First-principles data

Compound & Symmetry & Theory & Result \\
\hline
Ga3 Hf1 Sc5 & P6$_3$/mcm & DFT-r2SCAN & average QTAIM atomic volume of Sc 13.3 Å^3; average QTAIM atomic volume of Hf 20.9 Å^3; average QTAIM atomic volume of Ga 31.2 Å^3 \\
Ru3 Sc2 Si1 & P6$_3$/mmc & DFT-r2SCAN & plasma frequency ω$_p$ 3.09 eV; root mean square (RMS) electron velocity on the Fermi surface 2.99 ×10⁵ m/s; ρλ 16.6 ×10⁻¹⁶ Ω m²; minimum plasma frequency 3.08 eV; maximum plasma frequency 3.12 eV; ρλ product along the best axis 15.9 ×10⁻¹⁶ Ω m² \\
Mn3 Rh4 Zr1 & Im$\bar{3}$m & DFT-r2SCAN & CIELAB lightness L* 77; color coordinate a* -1; yellowness (b*) 3; CIELAB chroma C* 3 \\
Hf5 N4 & R$\bar{3}$m & DFT-r2SCAN & interband part of Im ε(ω) at a photon energy of 0.5 eV 104; interband part of Im ε(ω) at a photon energy of 0.75 eV 77; interband part of Im ε(ω) at a photon energy of 1 eV 60; interband part of Im ε(ω) at a photon energy of 1.25 eV 36; interband part of Im ε(ω) at a photon energy of 1.5 eV 28; interband part of Im ε(ω) at a photon energy of 2 eV 14 \\
La1 Ni3 Si1 & P4mm & DFT-r2SCAN & magnetic moment 0.11 μB per atom \\
Sc4RhZn3 & P4/mmm & DFT-r2SCAN & density of states at the Fermi energy 0.68 per eV per atom \\
Al8 Ca3 Pd3 & C2/m & DFT-r2SCAN & interband part of Im ε(ω) at a photon energy of 0.5 eV 52; interband part of Im ε(ω) at a photon energy of 0.75 eV 46; interband part of Im ε(ω) at a photon energy of 1 eV 40; interband part of Im ε(ω) at a photon energy of 1.25 eV 37; interband part of Im ε(ω) at a photon energy of 1.5 eV 32; interband part of Im ε(ω) at a photon energy of 2 eV 22 \\
ScIrAl & P-62m & DFT-r2SCAN & density of states at the Fermi energy 0.63 per eV per atom \\
SrNiRhGa2 & I-4m2 & DFT-r2SCAN & reflectance (λ = 450 nm) 50 %; reflectance (λ = 550 nm) 55 %; reflectance (λ = 633 nm) 58 %; reflectance (λ = 650 nm) 58 % \\
Cu3 Si1 & I4/mmm & DFT-r2SCAN & real part of the relative permittivity at 633 nm -14; imaginary relative permittivity (2nk) at 633 nm 9.1 \\
C11H13N2O5PZn & P21 & r²SCAN+rVV10 & minimum phosphorus–oxygen bond distance d$_{min}$ 1.52 Å; minimum zinc–oxygen bond distance d$_{min}$ 1.93 Å \\
Br6 Cs2 K1 Mo1 & Fm$\bar{3}$m & r²SCAN+U+rVV10 & zz component of the Cs electric-field-gradient tensor in its principal axis system 0.00 ×10²¹ V/m²; zz component of the K electric-field-gradient tensor in its principal axis system 0.00 ×10²¹ V/m²; zz component of the Mo electric-field-gradient tensor in its principal axis system 0.00 ×10²¹ V/m²; zz component of the Br electric-field-gradient tensor in its principal axis system 21.9 ×10²¹ V/m²; EFG asymmetry parameter η at the Br site 0.00; modulus of the bromine nuclear quadrupole coupling e²Qq/h 163 MHz \\
Al2 Pd1 & Pnma & DFT-r2SCAN & unscreened free-carrier plasma energy ħω_p 4.04 eV; minimum principal-axis bare plasma energy ħω_p,min 3.77 eV; lowest plasmon energy 17.58 eV; solar absorptance of an opaque sample 41 %; visible light transmittance of a 10 nm film 16 %; width of the hyperbolic frequency range 0.00 eV \\
Li7 O6 U1 & R3 & r²SCAN+U & magnitude of the spin contribution to the uranium magnetic moment in the presence of SOC 0.84 Bohr magnetons; total spin magnetic moment with spin-orbit coupling 0.95 μB per formula unit \\
Ni4 Y1 Zn1 & Cmmm & DFT-r2SCAN & B$_0$ 151 GPa \\
Ge4 La3 Pd4 & Immm & DFT-r2SCAN & CIELAB lightness L* 68; color coordinate a* 3; yellowness (b*) 0.00; CIELAB chroma C* 3 \\
C$_{26}$H$_{20}$N$_4$O$_{18}$Tb$_2$ & P$\bar{1}$ & r²SCAN+rVV10 & conduction-band effective mass 8.40 m_e \\
C$_5$H$_3$CdN$_5$O$_2$ & P2$_1$/c & r²SCAN+rVV10 & second-order elastic constant C$_{44}$ 6.2 GPa; second-order elastic constant C$_{55}$ 1.7 GPa; second-order elastic constant C$_{66}$ 6.9 GPa; second-order elastic constant C$_{15}$ -1.9 GPa; second-order elastic constant C$_{25}$ -0.9 GPa; second-order elastic constant C$_{35}$ 1.5 GPa \\
Ca1 Cu1 P2 Pd1 & I$\bar{4}$m2 & DFT-r2SCAN & average net Bader charge per Ca atom 1.42 e; average net Bader charge per Pd atom -0.33 e; average net Bader charge per Cu atom 0.24 e; average net Bader charge per P atom -0.66 e \\
C$_8$H$_9$N$_3$O & P$\bar{1}$ & r²SCAN+rVV10 & second-order elastic constant C$_{45}$ 1.0 GPa; second-order elastic constant C$_{46}$ 0.8 GPa; second-order elastic constant C$_{56}$ -0.9 GPa \\
Ag2 La3 Pd7 & R$\bar{3}$m & DFT-r2SCAN & real part of the relative permittivity at 633 nm -1.4; imaginary relative permittivity (2nk) at 633 nm 21 \\
Sr4Ag2O & I4/mmm & DFT-r2SCAN & plasma frequency ω$_p$ 3.08 eV; root mean square (RMS) electron velocity on the Fermi surface 5.63 ×10⁵ m/s; ρλ 30.5 ×10⁻¹⁶ Ω m²; minimum plasma frequency 1.89 eV; maximum plasma frequency 3.53 eV; ρλ product along the best axis 24.2 ×10⁻¹⁶ Ω m² \\
Ir1 Mg5 & C2/m & DFT-r2SCAN & interband part of Im ε(ω) at a photon energy of 3 eV 12; interband part of Im ε(ω) at a photon energy of 5 eV 3.3 \\
B2 Ba1 Pt8 Sr1 & P6/mmm & DFT-r2SCAN & plasma frequency ω$_p$ 3.63 eV; root mean square (RMS) electron velocity on the Fermi surface 4.49 ×10⁵ m/s; ρλ 18.0 ×10⁻¹⁶ Ω m²; minimum plasma frequency 2.78 eV; maximum plasma frequency 4.91 eV; ρλ product along the best axis 10.7 ×10⁻¹⁶ Ω m² \\